Computed values

* CsErCdTe3 (Cmcm), indium-for-cadmium substitution: r2SCAN+rVV10 with HSE06 band edges number of unpaired electrons in the +1 charge state 0.00, number of unpaired electrons in the 0 charge state 1, number of unpaired electrons in the -1 charge state 0.00